Calculated properties

Substitutional Y on the Hf site (YHf) in monoclinic hafnium dioxide (#14) (ground-state structure at each charge state q) was studied in DFT-HSE06 (remark: not checked against measurements), where its lowest eigenvalue of the elastic dipole tensor in charge state -1, with the Fermi level at the VBM (positive for lattice expansion) equals 6.2 eV, its intermediate principal value of the elastic dipole tensor (positive = expansive) for charge state -1, Fermi level at the VBM equals 8.9 eV and its largest principal value of the elastic dipole tensor in charge state -1 with the Fermi level at the VBM (positive for lattice expansion) equals 13.2 eV.

A N interstitial defect (N_{i}) in quartz (silicon dioxide) (#154) (ground-state structure at each charge state q) was studied in DD-r2SCAN (remark: not checked against measurements), where its lowest eigenvalue of the elastic dipole tensor in charge state -1, with the Fermi level at the VBM (positive for lattice expansion) equals -10.8 eV, its intermediate principal value of the elastic dipole tensor (positive = expansive) for charge state -1, Fermi level at the VBM equals 3.4 eV and its largest principal value of the elastic dipole tensor in charge state -1 with the Fermi level at the VBM (positive for lattice expansion) equals 3.9 eV.

Within DFT-HSE06, C on Si's site next to O on C's site in 4H-SiC (P63mc) (in its lowest form at each charge) (remark: not checked against measurements) is found to have a lowest eigenvalue of the elastic dipole tensor in charge state +2, with the Fermi level at the VBM (positive for lattice expansion) of -26.4 eV, an intermediate principal value of the elastic dipole tensor (positive = expansive) for charge state +2, Fermi level at the VBM of -15.8 eV and a largest principal value of the elastic dipole tensor in charge state +2 with the Fermi level at the VBM (positive for lattice expansion) of 4.5 eV.

Within DFT-HSE06, Ag on Al's site in wurtzite AlN (P63mc) (in its lowest form at each charge) (remark: not checked against measurements) is found to have a lowest eigenvalue of the elastic dipole tensor in charge state -1, with the Fermi level at the VBM (positive for lattice expansion) of 3.8 eV, an intermediate principal value of the elastic dipole tensor (positive = expansive) for charge state -1, Fermi level at the VBM of 18.1 eV and a largest principal value of the elastic dipole tensor in charge state -1 with the Fermi level at the VBM (positive for lattice expansion) of 18.1 eV.

Within DFT-HSE06, a Si interstitial defect (Si_{i}) in alpha-aluminium oxide (#167) (at the lowest point of the migration energy curve) (remark: depends on the cell's size; a rival form or path lies close; not checked against measurements) is found to have a lowest eigenvalue of the elastic dipole tensor in charge state +4, with the Fermi level at the VBM (positive for lattice expansion) of 6.0 eV, an intermediate principal value of the elastic dipole tensor (positive = expansive) for charge state +4, Fermi level at the VBM of 6.0 eV and a largest principal value of the elastic dipole tensor in charge state +4 with the Fermi level at the VBM (positive for lattice expansion) of 58.4 eV.

Within DFT-r2SCAN, the O–Mg complex (ON–MgSi) in β-trisilicon tetranitride (ground-state structure at each charge state q) (remark: the supercell may bias an open shell's anisotropy; not checked against measurements) is found to have a lowest principal value of the force dipole tensor at defect charge q = 0 (positive when it dilates the crystal) of 10.0 eV, a median of the three elastic dipole tensor eigenvalues for the defect with charge 0 (positive when the crystal tends to expand) of 12.2 eV and a highest principal component of the elastic dipole tensor, P_max (charge state 0, positive for expansion of the host) of 14.7 eV.

Within DFT-r2SCAN, substitutional Si on the Ge site (SiGe) in hexagonal germanium oxide (ground-state structure at each charge state q) (remark: not checked against measurements) is found to have a lowest principal value of the force dipole tensor at defect charge q = 0 (positive when it dilates the crystal) of -1.8 eV, a median of the three elastic dipole tensor eigenvalues for the defect with charge 0 (positive when the crystal tends to expand) of -0.8 eV and a highest principal component of the elastic dipole tensor, P_max (charge state 0, positive for expansion of the host) of -0.4 eV.

Within DFT-r2SCAN, the H–N complex (H_{i}–N_{O}) in rocksalt magnesia (ground-state structure at each charge state q) (remark: the pair may not be bound; not checked against measurements) is found to have a lowest eigenvalue of the elastic dipole tensor in charge state -2, with the Fermi level at the VBM (positive for lattice expansion) of 16.2 eV, an intermediate principal value of the elastic dipole tensor (positive = expansive) for charge state -2, Fermi level at the VBM of 18.4 eV and a largest principal value of the elastic dipole tensor in charge state -2 with the Fermi level at the VBM (positive for lattice expansion) of 19.5 eV.

Ge on Ga's site in beta-Ga2O3 (C2/m) (in its lowest form at each charge) was studied in DFT-HSE06 (remark: not checked against measurements), where its lowest eigenvalue of the elastic dipole tensor in charge state +1, with the Fermi level at the VBM (positive for lattice expansion) equals -1.9 eV, its intermediate principal value of the elastic dipole tensor (positive = expansive) for charge state +1, Fermi level at the VBM equals -0.9 eV and its largest principal value of the elastic dipole tensor in charge state +1 with the Fermi level at the VBM (positive for lattice expansion) equals -0.2 eV.

Within DFT-PBEsol, Si on Sc's site in L12 Al3Sc (Pm-3m) (remark: not checked against measurements) is found to have a lowest eigenvalue of the elastic dipole tensor (positive for lattice expansion) of -0.5 eV, a second-largest principal component of the elastic dipole tensor (positive if the defect expands the lattice) of -0.4 eV and an elastic dipole tensor, max. principal value (> 0 for expansion) of -0.4 eV.

The vacancy–N complex (VP–NP) in 3C-gallium(III) phosphide (ground-state structure at each charge state q) was studied in DD-r2SCAN (remark: not checked against measurements), where its lowest eigenvalue of the elastic dipole tensor in charge state -1, with the Fermi level at the VBM (positive for lattice expansion) equals -29.1 eV, its intermediate principal value of the elastic dipole tensor (positive = expansive) for charge state -1, Fermi level at the VBM equals -27.7 eV and its largest principal value of the elastic dipole tensor in charge state -1 with the Fermi level at the VBM (positive for lattice expansion) equals -11.7 eV.

Within DD-r2SCAN, N on O's site next to a vacancy of O in HfZrO4 (Pc) (an ordered alloy, in its lowest form at each charge) (remark: not checked against measurements) is found to have a lowest eigenvalue of the elastic dipole tensor in charge state +1, with the Fermi level at the VBM (positive for lattice expansion) of -4.7 eV, an intermediate principal value of the elastic dipole tensor (positive = expansive) for charge state +1, Fermi level at the VBM of 3.8 eV and a largest principal value of the elastic dipole tensor in charge state +1 with the Fermi level at the VBM (positive for lattice expansion) of 7.5 eV.